| crystal | space group | case | method | remark | result |
|---|---|---|---|---|---|
| the gas-phase dissociation AlCpCl → AlCp + Cl | - | - | r²SCAN-D4//ωB97X-D3(BJ) | not checked against measurements | 0 K bond dissociation energy 3.07 eV |
| amorphous In-Ga-Zn oxide (In:Ga:Zn = 1:4:1) | - | In atom (bonded to 6 O at 2.10 to 2.34 Å), defect-free, quenched sample 1 | r²SCAN with semicore states | such values missed their lab check, which had only other elements; a learned potential made the glass | ¹¹⁵In nuclear quadrupole coupling constant (C_Q) -215 MHz |
| amorphous InGaZnO_x (In/Ga/Zn molar ratio 4/1/1) | - | O atom (bonded to 4 In at 2.17 to 2.31 Å), defect-free, quenched sample 2 | r²SCAN with semicore states | such values missed their lab check; a learned potential made the glass | C_Q(¹⁷O) -1.95 MHz |
| Ir | Fm-3m, #225 | freestanding 0.68 nm thick membrane with (110) surface orientation, made, 5 atomic layers, with 9.5 H atoms/nm² adsorbed in an ordered layer on the top face, 300 K, current along [1-10] | PBEsol + non-self-consistent spin-orbit coupling on rescaled r²SCAN geometries | not checked against measurements; functionals differ widely on its moments | ballistic electrical conductance per unit transverse length 13.5 G₀/nm; area-normalized ballistic conductance 1.54 ×10¹⁵ S/m²; ballistic conductance per unit area relative to bulk 0.795; conductivity normalised by its bulk value at the same constant τ 0.450; G_bal/G_bal,clean along the same crystal direction 1.14 |
| exchange reaction RhCl(PF3)2(g) + BH3(g) → RhH(PF3)2(g) + BH2Cl(g) | - | - | collision-limit rate theory on ωB97M-V//ωB97X-D3(BJ) | not checked against measurements; no saddle was found, and the real rate may be far lower; the pair may be trapped as a complex | log10 of an upper limit on the rate constant (cm³ molecule⁻¹ s⁻¹) at 100 °C in the high-pressure limit -9.2; log10 of an upper limit on the rate constant (cm³ molecule⁻¹ s⁻¹) at 200 °C in the high-pressure limit -9.2; log10 of an upper limit on the rate constant (cm³ molecule⁻¹ s⁻¹) at 300 °C in the high-pressure limit -9.1; log10 of an upper limit on the rate constant (cm³ molecule⁻¹ s⁻¹) at 400 °C in the high-pressure limit -9.1 |
| reaction RhCp(CO)2(g) → Rh(s) + 5/2 C2H2(g) + 2 CO(g) | - | - | r²SCAN+rVV10//rev-vdW-DF2 | this method missed its lab check, putting depositions too far uphill | reaction energy (electronic) 6.97 eV; ΔG_rxn (200 °C, each gas at 1 bar) 4.06 eV; ΔG_rxn (300 °C, each gas at 1 bar) 3.51 eV; ΔG_rxn (400 °C, each gas at 1 bar) 2.97 eV |
| reaction CCCC* → 2 C2* on Al-terminated γ-TiAl(110) | - | - | r²SCAN+rVV10//rev-vdW-DF2 | the same calculation in rev-vdW-DF2 missed its lab check; the slab's lower magnetic state isn't used | reaction barrier measured from the adsorbed reactant 0.84 eV |
| dissociation of adsorbed ZnF into adsorbed Zn and F on Mo(110) | - | - | RPBE//rev-vdW-DF2 | this method puts whole depositions too far uphill | ΔEr (each adsorbed species calculated separately) -0.25 eV |
| one Sc atom on free-standing graphene with a single C vacancy whose 3 rim atoms are replaced by N | - | at the transition state for passing through | r²SCAN+rVV10 | an electronic state is unsure; the saddle is unconfirmed | atom-to-midplane distance of the sheet 1.27 Å; Bader charge of Sc 1.79 e; site-projected moment of Sc (Hirshfeld scheme) 0.00 μB; total magnetic moment 0 μB; nearest-neighbour Sc–N distance 1.87 Å; nearest-neighbour Sc–C distance 2.53 Å |
| atomic Cl adsorbed on α-cristobalite SiO2(101) with 4.9 F per nm² | - | coverage 0.61 per nm² | rev-vdW-DF2//r²SCAN+rVV10 | not checked against measurements | E_ads (negative for stable adsorption) -0.21 eV; adsorption energy relative to ½ Cl2 1.20 eV |
| elementary step Al(CH2CHCH2)I* → AlI* + CH2CHCH2* on IrAl(110) with mixed Al/Ir termination | - | - | optB88-vdW//rev-vdW-DF2 | this method puts whole depositions too far uphill | ΔEr (each adsorbed species calculated separately) -0.38 eV |
| WO3 | P21/c | Ta on W's site | DD-RSH-CAM | spin-orbit coupling matters here, and is left out; less sure for a partly filled d or f shell; the carriers may be the host's own; a charge may not be stable; this method missed its lab check | trap level Et − Ev (3+/2+) 0.94 eV; trap depth Ec − Et (3+/2+) 2.95 eV |